SrPt2Hg3 (P6/mmm) / r2SCAN / elastic constant C33 177.3 GPa / elastic constant C44 31.96 GPa / Poisson's ratio (Hill) 0.378 / isotropic aggregate VP 3.008 km s⁻¹ / vt (polycrystal) 1.334 km s⁻¹ / Debye temperature from elastic constants 158.4 K
La5LuIn2N2 (I4/mmm) / PBEsol / elastic constant C33 142.3 GPa / elastic constant C44 47.73 GPa / Poisson's ratio (Hill) 0.242 / isotropic aggregate VP 4.289 km s⁻¹ / vt (polycrystal) 2.503 km s⁻¹ / Debye temperature from elastic constants 282.7 K
BaCu2InSn (I-4m2) / PBEsol / elastic constant C33 85.97 GPa / elastic constant C44 39.10 GPa / intraband plasma frequency ωp (isotropic average) 5.042 eV / ab-plane unscreened plasma frequency 5.585 eV / Drude ħω_p (c-axis component) 3.725 eV / ρ0λ averaged over transport directions 12.97 10⁻¹⁶ Ω m²
BaSrPd2Ga2 (P-3m1) / PBEsol / elastic constant C33 55.70 GPa / elastic constant C44 12.93 GPa / intraband plasma frequency ωp (isotropic average) 4.449 eV / ab-plane unscreened plasma frequency 5.027 eV / ρ0λ averaged over transport directions 15.92 10⁻¹⁶ Ω m² / ρ0λ within the basal plane 13.21 10⁻¹⁶ Ω m²
Ca2ZnPtN (P4/mmm) / r2SCAN / elastic constant C33 174.1 GPa / elastic constant C44 45.15 GPa / intraband plasma frequency ωp (isotropic average) 4.409 eV / ab-plane unscreened plasma frequency 4.186 eV / Drude ħω_p (c-axis component) 4.822 eV / ρ0λ averaged over transport directions 14.91 10⁻¹⁶ Ω m²
HfZrRu2P2 (P-4m2) / PBEsol / elastic constant C33 236.1 GPa / elastic constant C44 49.99 GPa / Poisson's ratio (Hill) 0.375 / isotropic aggregate VP 5.293 km s⁻¹ / vt (polycrystal) 2.365 km s⁻¹ / Debye temperature from elastic constants 307.5 K
Hf2Nb2N3 (I4/mmm) / PBEsol / elastic constant C33 476.7 GPa / elastic constant C44 115.3 GPa / Poisson's ratio (Hill) 0.267 / isotropic aggregate VP 6.385 km s⁻¹ / vt (polycrystal) 3.602 km s⁻¹ / Debye temperature from elastic constants 516.5 K
Ca2BN2H (R-3m) / PBEsol / elastic constant C33 64.37 GPa / elastic constant C44 14.46 GPa / Poisson's ratio (Hill) 0.338 / isotropic aggregate VP 5.834 km s⁻¹ / vt (polycrystal) 2.888 km s⁻¹ / Debye temperature from elastic constants 389.5 K
In2SbS (P4/mmm) / HSE06 / elastic constant C33 116.1 GPa / elastic constant C44 26.22 GPa / Poisson's ratio (Hill) 0.276 / isotropic aggregate VP 4.067 km s⁻¹ / vt (polycrystal) 2.263 km s⁻¹ / Debye temperature from elastic constants 256.0 K
Zr2SiPTe2 (P-4m2) / HSE06+D3(BJ) / elastic constant C33 68.22 GPa / elastic constant C44 47.78 GPa / Poisson's ratio (Hill) 0.197
TiNbSiC (P63mc) / PBEsol / elastic constant C33 344.1 GPa / elastic constant C44 160.6 GPa / Poisson's ratio (Hill) 0.283 / isotropic aggregate VP 7.620 km s⁻¹ / vt (polycrystal) 4.192 km s⁻¹ / Debye temperature from elastic constants 590.7 K
CsNa2SbO4 (I-42m) / PBEsol / elastic constant C33 44.39 GPa / elastic constant C44 15.99 GPa / Poisson's ratio (Hill) 0.301 / isotropic aggregate VP 3.865 km s⁻¹ / vt (polycrystal) 2.063 km s⁻¹ / Debye temperature from elastic constants 261.6 K